Calculated properties

## amorphous Si3N4 with 4.3 NH2 and 4.3 NH per nm², etch step (*N)3SiF + H2O(g) → (*N)2SiF(OH) + *NH (H2O breaking the Si-N back bond), reactant-state bonds at one Si centre: r(Si–F) = 1.59 Å, r(Si–N) = 1.73/1.76/1.78 Å, cell area = 1.16 nm²
HSE06-D3(BJ)//r2SCAN+rVV10 results
remark: r2SCAN+rVV10 missed its lab check on barriers; its edge-sharing tetrahedra may be unusually reactive; one patch of a glass that a learned potential made; one site of one small amorphous model; the surface is metastable, as it has a lower form
activation barrier relative to the adsorbed state: 1.06 eV
transition-state energy relative to the separated reactants: 0.43 eV
reverse barrier: 1.98 eV

## (110) surface of silicon with every outermost atom terminated by a single hydrogen atom, etch step (*Si)(*SiH)2SiH + HBr(g) → (*SiH)2SiHBr + *SiH (HBr breaking the Si-Si back bond), 1.25 nm² supercell
r2SCAN+rVV10 results
remark: this method missed its lab check on barriers
activation barrier relative to the adsorbed reactants: 2.10 eV
transition-state energy relative to the separated reactants: 1.95 eV
reverse barrier: 2.39 eV
overall energy barrier (largest rise from any state to a later one): 2.10 eV

## TiN(111) with θ(O) = 1 at the next N sites and θ(H) = 1/3 on top of the O, reaction O-H* + SiMe3(NMe2) → O-SiMe3* + HNMe2 (SiMe3(NMe2) = (dimethylamino)trimethylsilane), 0.93 nm² surface unit cell
r2SCAN+rVV10 results
remark: this method missed its lab check on barriers; a higher saddle may lie on the way
activation energy from the adsorbed state: 1.43 eV
transition-state energy relative to the separated reactants: 0.22 eV

## SiO2(101) surface (α-cristobalite) bearing 4.9 OH/nm² as single silanols, reaction O-H* + SiH(NMe2)3 → O-SiH(NMe2)2* + HNMe2 (first ligand exchange), surface cell area 1.63 nm²
RPBE//r2SCAN+rVV10 results
remark: r2SCAN+rVV10 missed its lab check on barriers
activation barrier relative to the adsorbed state: 0.61 eV
transition-state energy relative to the separated reactants: 0.89 eV
barrier for the back reaction of the adsorbed products: 1.02 eV
overall energy barrier including desorption (largest rise from any state to a later one): 0.89 eV

## clean Ge-terminated Si(001)-(2×1) (three Ge layers), reaction SiH3CH3(g) → SiH2CH3* + H* (dissociative adsorption) at the two atoms of one dimer (bare Ge and bare Ge), surface cell area 2.36 nm²
RPBE//r2SCAN+rVV10 results
remark: r2SCAN+rVV10 missed its lab check on barriers
activation barrier relative to the adsorbed state: 0.77 eV
transition-state energy relative to the separated reactants: 0.85 eV
reverse barrier: 1.58 eV
overall energy barrier (largest rise from any state to a later one): 0.85 eV

## glassy InGaZnO4, reaction Zn-O + H2O → Zn-OH + H-O of one molecule with one Zn-O bond, at the bond giving the lowest saddle point located
rev-vdW-DF2 on r2SCAN+rVV10 geometries results
remark: barely checked against measurements; a learned potential made the glass; probably about 0.2 eV too low, to judge by coupled cluster on molecules; the search is unsure in glasses with a metal; the molecule may have easier ways to react; the attacked bond doesn't fully break; includes the molecule's move from another atom, where it may react more easily
barrier to reaction from the molecule's energetically most favourable state beside the bond: 0.37 eV

## hydroxylated monoclinic HfO2(-111), with 2.3 terminal OH and 2.3 bridging OH per nm², reaction O-H* + TaCl5 → O-TaCl4* + HCl (first ligand exchange), 1.31 nm² cell
HSE06-D3(BJ)//r2SCAN+rVV10 results
remark: r2SCAN+rVV10 missed its lab check on barriers; other bonds change too; the saddle may be that of another motion
activation barrier relative to the adsorbed state: 1.30 eV
transition-state energy relative to the separated reactants: -2.08 eV
reverse activation energy from an intermediate: 0.26 eV
overall energy barrier including desorption (largest rise from any state to a later one): 1.92 eV

## amorphous Ta2O5, reaction Ta-O + HF → Ta-F + H-O of one molecule with one Ta-O bond, at the bond with the lowest transition state found
PBE0-D3(BJ) on r2SCAN+rVV10 geometries results
remark: barely checked against measurements; a learned potential made the glass; probably about 0.2 eV too low, to judge by coupled cluster on molecules; the search is unsure in glasses with a metal; the molecule may have easier ways to react; the attacked bond doesn't fully break; includes the molecule's move from another atom, where it may react more easily
barrier to reaction from the molecule's energetically most favourable state beside the bond: 0.04 eV